Simulation summary

compound; system; theory; high-frequency relative permittivity
rock-salt CaS; using r2SCAN+D4 cell and atomic positions; r2SCAN; 4.60